Calculated properties

An In atom (bonded to 5 O; 2.99 Å from the defect) at interstitial H (charge +1; as a hydroxyl; nearest metals Ga at 2.4 Å, Ga at 2.4 Å, Ga at 2.4 Å, In at 2.8 Å and In at 2.9 Å) in indium gallium oxide (amorphous, 2 In per 1 Ga) was studied in HSE06 on r2SCAN geometries (remark: such values missed their lab check, which had only other elements; a learned potential made the glass), where its ¹¹⁵In NMR quadrupolar coupling parameter C_Q equals 347 MHz.